First-principles data

MgZnO2 in P-4m2, +2% biaxial strain in the (001) plane, other dimensions held; SCAN; energy relative to the unstrained cell 8.620 meV/atom; mean in-plane stress, positive in tension 5.597 GPa